Formula & Symmetry & Case & Method & Remark & Result \\
\hline
TiSn$_{3}$S$_{8}$ & P-3m1 & antimony dopant on a sulfur site (site 3 of 4), 1/24 substitution & r²SCAN+D3(BJ) & - & lattice parameter a 3.610 Å; unit cell dimension c 23.81 Å; mean dopant–neighbour distance over the 3 closest atoms 2.891 Å; change in average atomic volume 1.622 % \\
LaYPS & R3m & neutral vacancy on the sulfur sublattice, supercell size: 52 atoms, reference: pure elements & r²SCAN+SOC & doubtful: it includes the strain energy of another functional's geometry & energy of formation 5.1 eV \\
ZrNi$_{2}$In$_{5}$ & I4/mmm & (100) slab, film 8.6 angstroms in thickness & GGA-PBEsol & - & surface formation energy 1.2 J m-2 \\
Ca$_{4}$PbTe$_{5}$ & I4/mmm & (110) slab, film 9.5 angstroms in thickness & HSE & - & average nearest-neighbour interatomic distance 3.138 Å; film thickness measured between the outermost atomic centers 6.539 Å; shortest interatomic distance 3.083 Å \\
NaO3Cl & P213 & Mg substituting for Na, 1 in 8 & GGA-PBEsol & - & ΔE$_{sub}$ 1.8 eV \\
Sc$_{3}$Zn$_{2}$Ga & P4/mmm & (110) slab, film 4.7 angstroms in thickness & r²SCAN+SOC & - & work function φ 3.8 eV \\
MgAlFe$_{2}$Ni$_{4}$C$_{2}$ & I4/mmm & - & SevenNet-l3i5 (machine-learned potential) & - & heat of formation -0.2 eV per atom \\
Au$_{5}$Ag$_{6}$Sn & Immm & - & PET-MAD-S 1.6 (machine-learned potential) & - & heat of formation 0.0 eV per atom \\
MgNb$_{2}$Ir$_{3}$ & P4/mmm & - & HSE & - & DOS within ~0.2 eV of E$_{F}$ 0.609 states/eV per atom \\
In2Au2Sn & P21/m & (010) surface, 4.7 Å film & GGA-PBEsol & - & work function φ 4.3 eV \\
NbSn$_{3}$S$_{8}$ & C2/m & 2D form, 1L & r²SCAN+D3(BJ) & - & heat of formation -0.6 eV per atom \\
K$_{4}$RhO$_{5}$ & I4 & neutral copper in an interstitial position, supercell size: 30 atoms, reference: pure elements & GGA-PBEsol & - & energy of formation 0.8 eV \\